Within LAK, substitutional calcium on the molybdenum site (Ca_Mo) in wolframite-type NiMoO4 (25% Ca) (remark: not the ground state) is found to have a net spin moment of the cell of 4 μB and a largest spin moment on one atom of 1.030 μB.
Within PBEsol+SOC, substitutional hafnium on the magnesium site (Hf_Mg) in zinc-blende MgTe (1 in 16) (remark: doubtful: the moment doesn't fit the electron count, so bands are partly filled on this k-mesh) is found to have a net spin moment of the cell of 1.793 μB, a largest spin moment on one atom of 0.950 μB and a largest orbital moment on one atom, in size of 0.301 μB.
Within r²SCAN+rVV10, substitutional iridium on the mercury site (Ir_Hg) in cinnabar-type HgO (1 in 12) is found to have a net spin moment of the cell of 1.042 μB.
A neutral vacancy on the magnesium sublattice (V_Mg) (site 2 of 4) in Mg4Sn3Ge3O16 in P3m1 (26-atom cell) was studied in LDA, where its net spin moment of the cell equals 2 μB and its largest spin moment on one atom equals 0.296 μB.
Within SOGGA, substitutional oxygen on the nitrogen site (O_N) (next to 5 Al and 1 Ga) in GaAl2N3 in P4/nmm (1 in 24) (remark: doubtful) is found to have a net spin moment of the cell of 0.062 μB and a largest spin moment on one atom of 0.013 μB.
Within PBEsol, substitutional praseodymium on the lanthanum site (Pr_La) in La2Sn2O7 in Fd-3m (1 in 8) is found to have a net spin moment of the cell of 2 μB and a largest spin moment on one atom of 1.853 μB.
A neutral vacancy on the scandium sublattice (V_Sc) (site 2 of 4) in Sc4Al3N7 in Cm (42-atom cell) was studied in optB88-vdW (remark: doubtful: the moment doesn't fit the electron count, so bands are partly filled on this k-mesh), where its net spin moment of the cell equals 1.179 μB and its largest spin moment on one atom equals 0.240 μB.
A neutral vacancy on the strontium sublattice (V_Sr) in NaSrAs in F-43m (24-atom cell) was studied in BEEF-vdW, where its net spin moment of the cell equals 2 μB and its largest spin moment on one atom equals 0.188 μB.